Q: What does DFT (r2SCAN) give for rhombohedral IrO6Sr4 (R-3c)?
A: The single-crystal elastic constant C11 is 157 GPa, the single-crystal elastic constant C12 is 80.5 GPa, the single-crystal elastic constant C13 is 66.3 GPa, the single-crystal elastic constant C33 is 225 GPa, the single-crystal elastic constant C44 is 60.4 GPa and the single-crystal elastic constant C14 is 5.2 GPa.

Q: What does r2SCAN+U give for MnTi3(PO4)6 (R3)?
A: The Mn-site Vzz is -0.73 ×10²¹ V/m², the EFG asymmetry parameter η at the Mn site is 0.83, the magnitude of e²qQ/h at the Mn site is 5.81 MHz and the highest nuclear quadrupole resonance frequency of manganese is 1.58 MHz.

Task: estimate the DFT (r2SCAN) result for hexagonal AuDyIn (P-62m).
Answer: mean Bader effective charge QB of Dy 1.63 e, mean Bader effective charge QB of Au -1.63 e and mean Bader effective charge QB of In 0.00 e

Task: estimate the DFT (r2SCAN) result for BaCu2Zn3 (Cmcm).
Answer: colour parameter L* 83, a* 1, CIE b* 10 and chroma C* 10

Q: What does hybrid DFT (HSE06) give for monoclinic Fe2O5Pd (C2/c)?
A: The computed smallest valence-to-conduction band separation at the same k-point is 2.05 eV.

Q: What does DFT (r2SCAN) give for Rb3Au7 (Cmmm)?
A: The per-atom electron population of the occupied Rb(4p) states is 6.0, the rubidium 4p band centre (filled states only, Fermi level at zero) is -12.40 eV, the per-atom electron population of the occupied Au(5d) states is 9.8 and the gold 5d band centre (filled states only, Fermi level at zero) is -4.19 eV.

Q: What does DFT (r2SCAN) give for orthorhombic Rh5Si4Sr2 (Fmmm)?
A: The intensity reflection coefficient at 450 nm is 42 %, the intensity reflection coefficient at 550 nm is 50 %, the intensity reflection coefficient at 633 nm is 51 % and the intensity reflection coefficient at 650 nm is 51 %.

Task: estimate the r2SCAN+rVV10 result for monoclinic C16H14BaO8 (C2/c).
Answer: enthalpy of formation -0.6 eV/atom